{"formula": "Rh4HfLa2Ge3", "sg": "P-4m2", "case": "neutral Hf on the Rh site (site 2 of 3), supercell size: 30 atoms", "xc": "PBEsol", "DOS near E_F (about ±0.4 eV) [states/eV per atom]": 0.645}
{"formula": "3R graphite (carbon)", "case": "substitutional S atom, site fraction 1/64", "xc": "r2SCAN+rVV10", "substitution energy E_sub [eV]": 4.00}
{"formula": "YIn2Sc3Pd6", "sg": "Immm", "xc": "r2SCAN", "compression modulus [GPa]": 120}
{"formula": "RhLaSi3", "sg": "I4mm", "case": "neutral vacant La site, relative to the pure elements, supercell of 25 atoms", "xc": "PBEsol", "formation energy E_f [eV]": 4.69}
{"formula": "WTi2Cr2C5", "sg": "R-3m", "case": "vanadium-on-W substitution, site fraction 1/4", "xc": "r2SCAN", "lattice parameter a [Å]": 3.015, "lattice parameter c [Å]": 36.45, "average bond length at the dopant site (6 nearest neighbors) [Å]": 2.125, "relative change in mean atomic volume [%]": -0.808}
{"formula": "TiHf2Se4Te2", "sg": "Cm", "xc": "rVV10", "compression modulus [GPa]": 32}
{"formula": "Heusler InPd2Dy", "xc": "PBEsol", "DOS near E_F (about ±0.2 eV) [states/eV per atom]": 2.489, "average Fermi velocity [10⁵ m/s]": 1.524, "spin polarization ratio near the Fermi energy [%]": -79.49, "maximum atom-resolved spin moment [μB]": 4.695}
{"formula": "Zr3Sc2C4", "sg": "C2/m", "case": "Nb-on-Zr substitution (6-fold site), site fraction 1/9", "xc": "r2SCAN", "substitution energy E_sub [eV]": 0.18}